Calculated properties

At the level of a mean-field microkinetic model on rev-vdW-DF2 (worse than guessing on published processes), thermal ALD of CuAl2 on Al-terminated θ-CuAl2(001) from Cu(hfac)(vtms), then AlH(CH3)2 (doses: 10 Pa for 2 s then 100 Pa for 10 s, with 5 s purges, hfac: hexafluoroacetylacetonate, vtms: vinyltrimethylsilane, SiC5H12) (remark: this model missed its lab check; the model has no sink for the precursor's carbon, so any that stays limits growth; saturation is unsure, as dense layers rebuild the surface; the cycles deposit an excess of the co-reactant's metal, with solid Al2O3 favoured; the co-reactant alone keeps depositing its own metal) shows a net growth per cycle (GPC) of Al at 400 °C of 850000 atoms/nm² and a net growth per cycle (GPC) of Cu at 400 °C of 0.00 atoms/nm². According to a mean-field microkinetic model on RPBE//rev-vdW-DF2 (worse than guessing on published processes), thermal ALD of CuAl on Al/Cu-terminated η2-CuAl(001) (axes b < c < a) from Cu(P(CH3)3)Cp, then AlH(CH3)2 (doses: 10 Pa for 2 s then 100 Pa for 10 s, with 5 s purges) (remark: this model missed its lab check; the precursor already loosens a ligand as it lands; the model has no sink for the precursor's carbon, so any that stays limits growth; the cycles deposit an excess of the co-reactant's metal, off the film's composition; the co-reactant alone keeps depositing its own metal) has a net growth per cycle (GPC) of Al at 100 °C of 40 atoms/nm² and a net growth per cycle (GPC) of Cu at 100 °C of 4.0 atoms/nm². At the level of a mean-field microkinetic model on RPBE//rev-vdW-DF2 (worse than guessing on published processes), thermal ALD of Ni2Al3 on Al-terminated Ni2Al3(10-11) from Ni(EtCp)2, then AlI3, then H2 (doses: 10 Pa for 2 s then 100 Pa for 10 s then 100 Pa for 10 s, with 5 s purges) (remark: this model missed its lab check; the model has no sink for the precursor's carbon, so any that stays limits growth; no growth of Ni2Al3; that may be false, as this functional puts deposition too far uphill) shows a net growth per cycle (GPC) of Al at 100 °C of -0.033 atoms/nm², a net growth per cycle (GPC) of Ni at 100 °C of -0.018 atoms/nm², a net growth per cycle (GPC) of Al at 300 °C of -0.015 atoms/nm² and a net growth per cycle (GPC) of Ni at 300 °C of -0.010 atoms/nm². According to a mean-field microkinetic model on RPBE//rev-vdW-DF2 (worse than guessing on published processes), thermal ALD of ZrAl3 on Al-terminated D023-ZrAl3(110) from ZrCpCl3, then Al(CH3CH(CH2)CH3)3 (doses: 10 Pa for 2 s then 100 Pa for 10 s, with 5 s purges) (remark: this model missed its lab check; the model has no sink for the precursor's carbon, so any that stays limits growth; no growth of ZrAl3; that may be false, as this functional puts deposition too far uphill) has a net growth per cycle (GPC) of Al at 100 °C of 0.00 atoms/nm² and a net growth per cycle (GPC) of Zr at 100 °C of 0.00 atoms/nm².